Simulation summary

Si(001)-2×1 surface without adsorbates, band of the rock of GeH3 bonded to Ge (2 modes per cell) at the reacting site after the step GeH4(g) → GeH3* + H* (at neighbouring atoms of two dimers in one row (bare Ge and bare Ge)), cell covering 2.4 square nanometres by PBEsol (remark: the product may have lower forms) → intensity-weighted average harmonic wavenumber 442 1/cm